First-principles data

Crystal & Space group & Theory & Imaginary refractive index k of the film at 248 nm & Film refractive index at 248 nm \\
\hline
PbZrSc & P4/nmm & r²SCAN, with independent particles & 2.33 & 2.25 \\
Mg3OsO6 & R-3 & r²SCAN, with independent particles & 0.41 & 1.57 \\